adsorbate-free Co (0001) facet, surface Co atom (bonded to 9 Co, and to Co of the adsorbate; 0.1 Å below the adsorbate-free surface's top heavy atom; one of 2 alike) beside intact adsorbed CoCp2, surface coverage 1.19 nm⁻² by r2SCAN ΔSCF on r2SCAN+rVV10 geometries (remark: its lab check passed, but had no case like this; partly dissociated, with a bond stretched by over 18%; at best metastable, as a reacted form is lower; about the mean of a spin-split line) → ΔBE(Co 2p3/2) vs. the substrate peak 0.09 eV, Co 2p3/2 BE shift from the substrate line (initial-state part only) 0.07 eV, core-hole screening contribution to the Co 2p3/2 BE shift relative to the substrate signal 0.02 eV